Crystal & Space group & System & Functional & Remark & Result \\
\hline
hexagonal Si₂Ta & P6₂22 & randomly located silicon vacancy defects (V_Si), 12.2 defects per 100 lattice sites, i.e. 18% of the Si sublattice & PBEsol & - & volumetric mass density 9.05 g/cm^3; volumetric strain with respect to the ideal crystal with an equal number of sites (error bar of at least 0.5 percentage points) -3.1 % \\
Ti-substituted Pca2₁ HfO₂, 6.25% of cation sites & - & film orientation (111), +2% biaxial strain, Hf₃₀Ti₂O₆₄ simulation cell, one quasi-random structure & r2SCAN+rVV10 & - & crystallographic density 9.991 g/cm^3; effective phonon frequency of the polar modes 278 cm^-1 \\
vacancy-compensated Pb-doped Hf₀.₅Zr₀.₅O₂ (monoclinic, P21/c) with 9.38% Pb on cation sites and 4.69% vacancies on O sites & - & cell and ions relaxed to zero stress, single Zr₁₅Hf₁₄Pb₃O₆₁ SQS cell & r2SCAN+rVV10 & - & crystallographic density 8.046 g/cm^3; effective phonon frequency of the polar modes 295 cm^-1 \\
monoclinic (P21/c) Hf0.5Zr0.5O2 with Co on 6.25% of the cation sites and compensating vacancies on 3.12% of the O sites & - & stress-free, one quasi-random Hf15Zr15Co2O62 cell & r2SCAN+rVV10 & - & crystallographic density 7.742 g/cm^3; effective phonon frequency of the polar modes 347 cm^-1 \\
monoclinic ZrO₂, space group P21/c, with Y on 12.5% and W on 6.25% of cation sites & - & cell and ions relaxed to zero stress, single Zr₂₆Y₄W₂O₆₄ SQS cell & r2SCAN+rVV10 & - & crystallographic density 6.051 g/cm^3; effective phonon frequency of the polar modes 335 cm^-1 \\
(Ca, Zr)-codoped w-AlN with Ca on 8.33% and Zr on 8.33% of cation sites & - & film orientation (0001), 0% biaxial strain, Al₄₀Ca₄Zr₄N₄₈ simulation cell, one quasi-random structure & r2SCAN+rVV10 & - & crystallographic density 3.505 g/cm^3; effective polar phonon frequency perpendicular to the c axis 611 cm^-1; effective polar phonon frequency (∥ c) 534 cm^-1 \\
nitrogen-doped polar orthorhombic Hf₀.₅Zr₀.₅O₂ (space group Pca2_1), N on 3.12% of anion sites, compensating V_O on 1.56% of O sites & - & cell and ions relaxed to zero stress, single Hf₁₆Zr₁₆O₆₁N₂ SQS cell & r2SCAN+rVV10 & - & crystallographic density 8.213 g/cm^3; effective phonon frequency of the polar modes 312 cm^-1 \\
solid Cu2(C14H25N2O)2 (C14H25N2O has SMILES COC(=NC1CCCCC1)[N-]C1CCCCC1) & - & molecular crystal in the P21/c structure, primitive cell of 2 formula units & rev-vdW-DF2 & - & dens. 1.420 g/cm^3; lattice parameter (unique axis) 11.192 angstrom; lowest optical phonon frequency at Γ 32 cm^-1 \\
Pca21-phase Hf₀.₅Zr₀.₅O₂ doped with 3.12% La and 3.12% Ga (cation-site basis) and containing 1.56% compensating O vacancies (O-site basis) & - & cell and ions relaxed to zero stress, single Hf₁₅Zr₁₅LaGaO₆₃ SQS cell & r2SCAN+rVV10 & - & crystallographic density 8.130 g/cm^3; effective phonon frequency of the polar modes 302 cm^-1 \\
tetragonal Al₃Ru₂ & I4/mmm & Ru randomly substituted for Al, 6.0 defects per 100 lattice sites, i.e. 10% of the Al sublattice & PBEsol & - & volumetric mass density 7.50 g/cm^3; volumetric strain with respect to the ideal crystal with an equal number of sites (error bar of at least 0.5 percentage points) 0.3 % \\
w-GaN:Sc with Sc at 37.5% of cation sites & - & cell and ions relaxed to zero stress, single Ga₃₀Sc₁₈N₄₈ SQS cell & r2SCAN+rVV10 & - & crystallographic density 5.005 g/cm^3; effective polar phonon frequency perpendicular to the c axis 539 cm^-1; effective polar phonon frequency (∥ c) 463 cm^-1 \\
t-HfO₂:Al (P42/nmc) with 6.25% Al on the cation sublattice and 1.56% charge-compensating V_O on the O sublattice & - & cell and ions relaxed to zero stress, single Hf₃₀Al₂O₆₃ SQS cell & r2SCAN+rVV10 & the tetragonal cell is distorted, and is tetragonal only on average & crystallographic density 10.119 g/cm^3; effective phonon frequency of the polar modes 252 cm^-1 \\
monoclinic (P21/c) HfO2 with In on 12.5% of the cation sites and compensating vacancies on 3.12% of the O sites & - & stress-free, one quasi-random Hf28In4O62 cell & r2SCAN+rVV10 & - & crystallographic density 9.669 g/cm^3; effective phonon frequency of the polar modes 340 cm^-1 \\
(Na, Y)-codoped w-ZnO with Na on 4.17% and Y on 4.17% of cation sites & - & cell and ions relaxed to zero stress, single Zn₄₄Na₂Y₂O₄₈ SQS cell & r2SCAN+rVV10 & - & crystallographic density 5.573 g/cm^3; effective polar phonon frequency perpendicular to the c axis 397 cm^-1; effective polar phonon frequency (∥ c) 354 cm^-1 \\
solid Ti(C13H28N3)(C5H5)2 (C13H28N3 has SMILES CC(C)N=C([N-]C(C)C)N(C(C)C)C(C)C) & - & molecular crystal, space group P21/c, 4 formula units per primitive cell & rev-vdW-DF2 & - & dens. 1.259 g/cm^3; lattice parameter (unique axis) 28.813 angstrom \\
t-HfO₂:Gd (P42/nmc) with 6.25% Gd on the cation sublattice and 1.56% charge-compensating V_O on the O sublattice & - & -2% biaxial strain relative to the polar phase's (001) plane, lowest-energy orientation for this phase, one Hf₃₀Gd₂O₆₃ SQS cell & r2SCAN+rVV10 & - & crystallographic density 10.649 g/cm^3; effective phonon frequency of the polar modes 213 cm^-1 \\